DFT results

| Formula | Symmetry | Functional | Remark | Result | measured |
|---|---|---|---|---|---|
| alpha-LiFeO2-type LiInO2 | - | r2SCAN | - | high-frequency edge of the phonon DOS 672 cm-1; ω_LO,max at Γ 672 cm-1; average phonon frequency 310 cm-1; T_D derived from the average phonon frequency 595 K; maximum phonon gap 0 cm-1; vibrational zero-point energy 57.7 meV/atom | - |
| Ga2SeS2 | I4_1md | r²SCAN+rVV10 | - | high-frequency edge of the phonon DOS 402 cm-1; average phonon frequency 209 cm-1; T_D derived from the average phonon frequency 402 K; maximum phonon gap 13 cm-1; vibrational zero-point energy 38.9 meV/atom; c_V(298 K) 0.398 J/g·K | - |
| Nd3BeCrS7 | P6_3 | r2SCAN | - | high-frequency edge of the phonon DOS 548 cm-1; ω_LO,max at Γ 539 cm-1; average phonon frequency 225 cm-1; T_D derived from the average phonon frequency 431 K; maximum phonon gap 139 cm-1; vibrational zero-point energy 41.8 meV/atom | - |
| Ba2CrTaO6 | Fm-3m | r²SCAN+U | - | high-frequency edge of the phonon DOS 793 cm-1; average phonon frequency 322 cm-1; T_D derived from the average phonon frequency 617 K; maximum phonon gap 91 cm-1; vibrational zero-point energy 59.8 meV/atom; c_V(298 K) 0.331 J/g·K | - |
| RhB | P6_3/mmc | r2SCAN | - | high-frequency edge of the phonon DOS 669 cm-1; average phonon frequency 331 cm-1; T_D derived from the average phonon frequency 634 K; maximum phonon gap 0 cm-1; vibrational zero-point energy 61.5 meV/atom; c_V(298 K) 0.348 J/g·K | - |
| ThIr3B2 | P6/mmm | r2SCAN | - | high-frequency edge of the phonon DOS 681 cm-1; average phonon frequency 222 cm-1; T_D derived from the average phonon frequency 425 K; maximum phonon gap 22 cm-1; vibrational zero-point energy 41.2 meV/atom; c_V(298 K) 0.158 J/g·K | - |
| V3Zn2N | P4_132 | r2SCAN | may be too low, without LO-TO splitting | high-frequency edge of the phonon DOS 623 cm-1 | - |
| H | Pa-3 | r²SCAN+rVV10 | At 298 K the displacement of H is too large for harmonic theory to hold | high-frequency edge of the phonon DOS 4417 cm-1; average phonon frequency 866 cm-1; T_D derived from the average phonon frequency 1662 K; maximum phonon gap 4143 cm-1; vibrational zero-point energy 161.1 meV/atom; c_V(298 K) 19.6 J/g·K | H (solid): Debye temperature 105 K (ortho-hydrogen) |